{"compound": "extra O atom at an interstitial site near the amorphous Al2O3/amorphous SiO2 interface", "system": "2.0 Å into the amorphous Al2O3 from interface 1, bonded to 3 Al at charge +2, bonded to 4 Al at charge -2", "method": "HSE06 hybrid DFT", "remark": "one site in one model; a metastable level; the glass itself may hold the carrier; includes a wider rearrangement of the stack; not converged with the cell's size; an unsure charge correction; this method missed its lab check; includes rebonding", "vertical transition level relative to the a-Al2O3 valence band maximum, q = -1 → -2 [eV]": 3.22, "ionic relaxation energy in charge state -2 after a vertical transition from charge state -1 [eV]": 2.46, "offset ΔQ of the potential energy minima in the configuration coordinate diagram, -1/-2 [amu^½ Å]": 17.1}